Calculated properties

According to LDA (VWN), a nanosheet of Bi$_{2}$SSe$_{2}$ (parallel-stacked bilayer, Se on top of S) has a computed bandgap of 0.4 eV. At the LDA level, Zn$_{2}$Th [P6/mmm] shows a computed bandgap of 0.0 eV. At the r²SCAN level, MnPtTe2 [Pmma] shows a computed bandgap of 0.0 eV. At the PBE level, TiHfCN [P3m1] (1:1 superlattice) shows a computed bandgap of 0.0 eV. According to HSE06, a nanosheet of Bi$_{2}$Te$_{3}$ (bilayer, one layer rotated by 180°, Te directly above Te) has a computed bandgap of 1.2 eV. According to PBEsol+D3(BJ), a nanosheet of ordered InSe$_{0.5}$S$_{0.5}$ (bilayer, 0° twist, S at the hollow site) has a computed bandgap of 1.3 eV. According to HSE06@PBE, YGaN2 [P3m1] has a computed bandgap of 2.0 eV. According to HSE06+D3(BJ), La2AlGaO6 [P4/mmm] (2 + 2 superlattice) has a computed bandgap of 4.8 eV. According to revPBE, a sheet of InS (two layers, parallel, S over S) has a computed bandgap of 1.6 eV. According to HSE06, a nanosheet of Bi$_{2}$Se$_{3}$ (two monolayers in the same orientation, selenium above selenium) has a computed bandgap of 1.2 eV. According to rSCAN, AlCo$_{2}$Ti [P4/mmm] has a computed bandgap of 0.0 eV. According to HSE06@PBE, PtK$_{2}$C$_{2}$ [P$\bar{3}$m1] has a computed bandgap of 1.7 eV. According to WC, Zn$_{2}$CdMgO$_{4}$ [P4/mmm] (2:2 superlattice) has a computed bandgap of 0.0 eV. According to HSE06, a nanosheet of BP (bilayer, one layer rotated by 180°, B directly above B) has a computed bandgap of 0.9 eV. At the HSE06@PBE level, Li$_{2}$NaRbSe$_{4}$ [P$\bar{6}$m2] (3:3 superlattice) shows a computed bandgap of 1.4 eV. According to HSE03, TiHfSi$_{2}$O$_{8}$ [Cmmm] (2:2 superlattice) has a computed bandgap of 2.6 eV. According to WC, Pt2Ni2GeSi3 [Pm] has a computed bandgap of 0.0 eV. At the PBEsol level, GaAlB$_{2}$P$_{4}$ [P3m1] (2:2 superlattice) shows a computed bandgap of 0.2 eV. According to HSE06, Cd3SSeTe [Cm] has a computed bandgap of 1.3 eV. At the revPBE level, Al$_{2}$O$_{3}$ [Cmc2$_{1}$] shows a computed bandgap of 4.4 eV. In the lab, Al2O3 (α, R-3c) shows a band gap of 8.8 eV (direct). According to PBEsol, PbSiSnGe [Pm] (2:2 superlattice) has a computed bandgap of 0.0 eV. At the WC level, MoTiSi$_{2}$ [P$\bar{6}$m2] shows a computed bandgap of 0.0 eV. According to LDA, AlInAsP [Pmm2] has a computed bandgap of 1.1 eV. According to GLLB-SC, In2GaAlAs2P2 [Pmm2, No. 25] (2 + 2 superlattice) has a computed bandgap of 1.3 eV. At the PBE+D3(BJ) level, ZrHfSe$_{2}$Te$_{2}$ [C2/m] (2:2 superlattice) shows a computed bandgap of 0.0 eV. According to HSE06, SnPb$_{5}$S$_{6}$ [C2/m] has a computed bandgap of 0.7 eV. According to GW (G0W0@PBE), InBN2 [P3m1] has a computed bandgap of 1.5 eV. At the SCAN level, a nanosheet of ordered In$_{0.5}$Ga$_{0.5}$S (bilayer, 180° twist, S on top of Ga) shows a computed bandgap of 1.7 eV. According to PBE, Co2NiIrAl4 [P4/mmm] (2 + 2 superlattice) has a computed bandgap of 0.0 eV. At the GW (G0W0@PBE) level, SnGe$_{3}$S$_{2}$Te$_{2}$ [Pm] shows a computed bandgap of 0.7 eV. According to WC, ZrHfSrBaO$_{6}$ [P4mm] (1:1 superlattice) has a computed bandgap of 3.4 eV. According to LDA, Zr$_{3}$Hf$_{3}$C$_{2}$N$_{2}$ [Pm] (2:2 superlattice) has a computed bandgap of 0.0 eV.